DFT results

## ordered Ga$_{0.5}$Al$_{1.5}$O$_3$ (P-1), neutral vacancy on the Al sublattice (V$_{Al}$)
DFT (r2SCAN) results
vacancy-induced Δμ$_{tot}$: 3 μB

## Ti$_6$GaC (R-3)
DFT (PBEsol) results
calculated density: 5.07 g/cm^3
E$_{hull}$ (compound itself excluded from the hull): 95 meV per atom
D(E$_F$): 1.08 per eV per atom

## clinopyroxene CaCoGe$_2$O$_6$
hybrid DFT (HSE06) results
E$_f$: -2.03 eV atom⁻¹

## CaMg$_2$Bi$_2$ (P-3m1)
DFT (r2SCAN) results
E$_f$: -0.70 eV atom⁻¹

## Mg3BN3 (P63/mmc), interstitial As
r2SCAN, against HSE06's band edges results
E$_C$ − E$_D$: 1.03 eV
energy of the defect's acceptor level (E$_{VBM}$ = 0): 1.51 eV
deepest defect level measured from the nearest band edge: 1.05 eV

## Bi2MoO6 (Cmce)
G0W0 from r2SCAN results
calculated fundamental band gap from G₀W₀: 1.01 eV
experiment: Bi2MoO6 (Pca21): optical gap = 2.66 eV (powder, microspheres, Tauc plot)

## santarosaite (CuB₂O₄)
r2SCAN+U results
modulus of rigidity (G): 114 GPa
E: 286 GPa

## HfMoN$_2$ (R-3m)
DFT (r2SCAN) results
calculated density: 11.53 g/cm^3
atomisation energy per atom: 6.46 eV atom⁻¹
D(E$_F$): 0.421 per eV per atom